{"compound": "pair of neutral Co and W atoms in vacuum", "system": "lowest-energy electronic solution found, vs. two non-interacting atoms", "method": "scalar-relativistic r2SCAN", "remark": "not checked against measurements; r2SCAN's free Co atom has a configuration that isn't the lowest in CCSD(T); lacks spin-orbit coupling, which matters here", "two-body interaction energy at 1.6 Å separation [eV]": 2.121, "two-body interaction energy at 1.8 Å separation [eV]": -0.930, "two-body interaction energy at 2 Å separation [eV]": -1.595}
{"compound": "transition state of the gas-phase reaction RuCp2 + Si(NH2)4 → Ru(NHSi(NH2)3)Cp + CpH", "system": "singlet path; second reactant: a molecular model of an amino group; surface modeled: silicon nitride", "method": "ωB97X-D3(BJ)", "remark": "another of the model's groups binds in the highest saddle, which may lie too low", "H···C separation in the nascent bond [Å]": 1.32, "H–C Mayer bond order (forming bond)": 0.60}
{"compound": "SiO2/Si(001)", "system": "Si dangling bond (backed by three Si, a model of the Pb1 centre) with P in place of the Si near the interface, in the silicon, 0.7 Å away from interface 2", "method": "r2SCAN", "remark": "one site in one model; shallow levels aren't counted", "stable defect charge state q from VBM to CBM of Si [e]": 0.00}
{"compound": "reaction Ru(EtCp)2* → Ru(cyclo[C(CHCH3)CHCHCHCH])(EtCp)* + H* on Ru(0001) precovered with 0.6 (EtCp) per nm²", "system": "surface cell area 1.59 nm²", "method": "r2SCAN+rVV10//rev-vdW-DF2", "remark": "the same calculation in rev-vdW-DF2 missed its lab check on clean surfaces' barriers", "transition-state energy relative to the adsorbed reactant [eV]": 0.44, "change in transition-state energy from the clean surface, with both energies relative to the gas [eV]": 0.32}